First-principles data

HfPbF6 in Cmme, orthorhombic / the RPA on formation and cohesion (on r²SCAN's orbitals) / formation energy by the RPA: -3.41 eV per atom / cohesive energy by the RPA: 5.12 eV per atom